Computed values

ordered Zr0.5Ti0.5PCl, two-dimensional structure; r²SCAN (remark: doubtful); ionization energy: 5.72 eV
BiSbS3, sheet, +0.75% uniaxial strain in its plane, at right angles to a shortest lattice vector; DFT-LDA (remark: doubtful); ionization energy: 6.02 eV
ordered MoS0.5Se1.5, two-dimensional structure; r²SCAN (remark: doubtful); ionization energy: 5.85 eV
MoTe2, two-dimensional structure; r²SCAN; ionization energy: 5.07 eV
GaS, two-dimensional structure, uniaxial strain ε_yy = +6%, y in-plane and ⊥ shortest lattice vector; PBE0@PBE; ionization energy: 7.01 eV
WMo2S6, two-dimensional structure; TPSS; ionization energy: 5.91 eV
VCrI6, sheet; r²SCAN; ionization energy: 5.83 eV
ZrTe2I2, two-dimensional structure, using the ThTe2I2 cell parameters; r²SCAN; ionization energy: 5.55 eV
MoSe2, sheet; GGA-PBEsol; ionization energy: 5.36 eV
Bi2Te3, two-dimensional structure, -0.5% in-plane biaxial strain; MS2; ionization energy: 5.44 eV
SnS, two-dimensional structure, +1.5% in-plane biaxial strain; GGA-PBE; ionization energy: 4.79 eV
CaZnCl4, two-dimensional structure, +3% in-plane biaxial strain; HSE06@PBE; ionization energy: 8.86 eV
SnBiSbTe4, two-dimensional structure; HSE06@PBE; ionization energy: 5.19 eV
BiSbTe3, two-dimensional structure; GGA-PBE; ionization energy: 5.20 eV
GeSb2Te4, sheet; r²SCAN+rVV10 (remark: doubtful); ionization energy: 4.69 eV
WSeTe, sheet, -2.4% biaxial strain in its plane; PBEsol+SOC; ionization energy: 4.56 eV
MgAl2H8, sheet, +1% biaxial strain in its plane; LAK; ionization energy: 8.22 eV
Zr2SnPtSe8, sheet, on the lattice of Zr2SnPtS8; HSE; ionization energy: 5.67 eV
ordered InSe0.5S0.5, two-dimensional structure; r²SCAN (remark: doubtful); ionization energy: 6.48 eV
AsSbSe2Te, sheet; GGA-PBEsol; ionization energy: 5.25 eV
Bi5SbS9, sheet, +1% biaxial strain in its plane; LAK; ionization energy: 6.48 eV
HAlO2, two-dimensional structure; HSEsol (remark: doubtful: the run may have ended in a false, metastable or unconverged electronic or spin state); ionization energy: 6.99 eV
PbO, two-dimensional structure, +1.5% in-plane biaxial strain; GGA-PBE; ionization energy: 4.03 eV
ordered Sn0.5Ge0.5Bi2Te4, two-dimensional structure; HSE; ionization energy: 5.15 eV